Simulation summary

Compound & Case & Functional & Remark & C_Q(¹⁷O) [MHz] & Quadrupolar asymmetry parameter η$_{Q}$ \\
\hline
amorphous InGaZnO4 (cooled at 3 K/ps) & O atom (bonded to 3 In and 1 Ga; 2.95 Å from the defect) at an O vacancy (charge 0; the missing O was bonded to 3 Ga; nearest metals Ga at 1.7 Å, Ga at 1.9 Å, Ga at 2.4 Å, Ga at 2.8 Å and Zn at 3.3 Å) & r²SCAN & such values missed their lab check; a learned potential made the glass & -2.09 & 0.75 \\